crystal & space group & case & theory & remark & mean phonon-defect scattering rate from the force-constant change alone (2 THz) [ns⁻¹] & mean phonon-defect scattering rate from the force-constant change alone (3 THz) [ns⁻¹] & mean phonon-defect scattering rate from the force-constant change alone (4 THz) [ns⁻¹] & mean phonon-defect scattering rate from the force-constant change alone (6 THz) [ns⁻¹] & mean phonon-defect scattering rate from the force-constant change alone (8 THz) [ns⁻¹] & mean phonon-defect scattering rate from the force-constant change alone (12 THz) [ns⁻¹] \\
\hline
4H-silicon carbide & P6$_3$mc, no. 186 & barium-on-silicon substitution, 4H phase, silicon k position, q = -2, 1×10²⁶ defects/m³, no scattering by free electrons or holes & PBEsol (partly with r2SCAN force constants) + T-matrix and Boltzmann transport & the same calculation in r2SCAN missed its lab check on dopants that give free carriers; the defect's scattering is probably a little low; from a small supercell, whose images affect the defect strongly & 0.90 & 5.9 & 49 & 230 & 150 & 92 \\